{"formula": "thermal ALD of MoSi2 on Mo/Si-terminated tetragonal MoSi2(110) from Mo(CO)6, then SiH4", "case": "doses: 10 Pa for 2 s then 100 Pa for 10 s, with 5 s purges", "xc": "a mean-field microkinetic model on r2SCAN+rVV10//rev-vdW-DF2 (worse than guessing on published processes)", "remark": "this model missed its lab check; growth from the precursor alone may be false; the model has no sink for the precursor's carbon, so any that stays limits growth; unlimited, CVD-like growth from an endless supply of gas, with solid C favoured", "net growth per cycle (GPC) of Mo at 300 °C [atoms/nm²]": 2.4, "net growth per cycle (GPC) of Si at 300 °C [atoms/nm²]": 4.9}
{"formula": "cubic dysprosium(III) oxide", "case": "Cl at an interstitial site", "xc": "r2SCAN with HSE06 band edges", "remark": "a lower state may be missing; the guest may have taken a host atom's site; a charge may not be stable; the host's gap may be too narrow; 4f levels left out", "transition level ε(+1/0) measured from the VBM [eV]": 1.39, "donor ionization energy (+1/0) [eV]": 4.06}
{"formula": "ferroelectric orthorhombic hafnium dioxide", "case": "Si–Si defect pair (Si(Hf)–Si(Hf)), charge -1, spin 1/2, about C1 symmetry, nucleus: Hf with 7 O at 2.05 to 2.68 Å, 3.24 Å from the atom with the most spin", "xc": "r2SCAN on HSE06 geometries", "remark": "this charge is never the stable one; the electron may be partly the host's own; the isotropic part lacks core polarization", "isotropic hyperfine coupling constant of ¹⁷⁷Hf [MHz]": 12.5, "axial part (A∥ − A_iso)/2 of the ¹⁷⁷Hf hyperfine tensor [MHz]": 0.78}
{"formula": "MgO(100) (clean surface)", "case": "Cl atom (in Cl3Si; bonded to Si; Cl-Si 2.03 Å; one of 2 alike) of the adsorbed product of the step Si2Cl6 → SiCl3* + SiCl3* (SiCl3 = trichlorosilyl), 0.71 nm⁻² coverage", "xc": "PBEsol ΔSCF on r2SCAN+rVV10 geometries", "remark": "not checked against measurements; the product may have lower forms", "chemical shift ΔE_b of the chlorine 2p3/2 binding energy relative to chlorine bonded to silicon in Si2Cl6 vapour [eV]": -1.52}